YSb2Te (Cmcm) by r2SCAN => enthalpy of formation -0.81 eV per atom